Simulation summary

When gaseous GeMe(OH)⁻ (doublet, anion of: hydroxo(methyl)germanium) is calculated with ωB97X-D3(BJ), the energy of zero-point vibrations is 1.307 eV, the harmonic wavenumber of the lowest-frequency vibration is 122 cm⁻¹ and the highest normal-mode frequency (harmonic) is 3897 cm⁻¹.